## Al2O3 in Pbcn
evGW0@r2SCAN results
calculated largest Eg near the Fermi energy: 8.958 eV
calculated electronic gap between occupied and empty levels: 8.958 eV
lab value: Al2O3 (α, R-3c): band gap 8.8 eV (300 K)

## RbBaBr3 in Pmmn, No. 59, (100) slab, 12.2 Å film
PBEsol results
calculated direct band gap: 4.015 eV

## Pd5Pt7Al4 in Amm2, No. 38
EAM (force field) results
remark: doubtful
cell volume per atom: 14.9 A^3/atom

## Pt4S3Se3Te2 in Cm, No. 8
rVV10 results
K0: 52 GPa

## WPt4 in I4/m, (110) surface, 8.8 Å film
r2SCAN+D3(BJ)-ATM+SOC results
remark: doubtful: it includes the strain energy of another functional's geometry
E_surf: 2.63 J/m²

## PdAuAl4, (101)-oriented slab, about 14 Å thick ({111} on the underlying cubic axes), with Sn for the outermost Al
r²SCAN results
calculated electronic band gap: 0.00 eV

## ordered Sr0.8Ca0.2O in I4/m, No. 87
WC results
remark: doubtful: it includes the strain energy of another functional's geometry
E_f: -3.00 eV per atom

## Zr4Zn2In5 in P2/m, No. 10, Hg-for-Zn substitution, 25% Hg
LDA results
density of states N(E) averaged over approximately EF ± 0.4 eV: 0.514 states/eV per atom